Simulation summary

| Formula | Symmetry | Method | Lowest optical phonon frequency at Γ (imaginary shown as negative) [1/cm] |
|---|---|---|---|
| Y6CuSe3S2 | C2/m | PBEsol | 93.52 |
| Ti3VC2N2 | C2/m | PET-OMat-S (machine-learned potential) | 164.3 |
| HfZr2N | Immm | MACE-MPA-0 (machine-learned potential) | 107.5 |
| Rh2In2Sn | P4/mbm | PBEsol | 70.74 |
| SrAc2S2H4 | I4/mmm | PBEsol | 58.16 |
| Sr3Al2SnGe | Imm2 | SevenNet-0 (machine-learned potential) | 43.11 |
| Fe5Ge | P-3m1 | PBEsol | 168.8 |
| GaAlNP | Pmc2_1 | PBEsol | 103.0 |
| BaRh2In | P6_3/mmc | PBEsol | 25.03 |
| MgYNiCu | F-43m | PBEsol | 86.64 |
| ordered GeS0.2Se0.6Te0.2 | R3m | PBEsol | 44.01 |
| CdInSbSe | R3m | PBEsol | 31.93 |